crystal & symmetry & system & method & remark & transverse ordinary magnetoresistance Δρ/ρ$_{0}$ (three-axis mean, B × mean free path = 100 T·nm) [%] & transverse ordinary magnetoresistance Δρ/ρ$_{0}$ (three-axis mean, B × mean free path = 1000 T·nm) [%] & orbital contribution to the longitudinal magnetoresistance at Bλ = 100 T nm, averaged over x, y and z [%] & orbital contribution to the longitudinal magnetoresistance at Bλ = 1000 T nm, averaged over x, y and z [%] \\
\hline
YCoIn5 & P4/mmm & r2SCAN structure & HSE06 + Boltzmann transport with a constant mean free path & not checked against measurements & 1.7 & 43 & 0.44 & 9.6 \\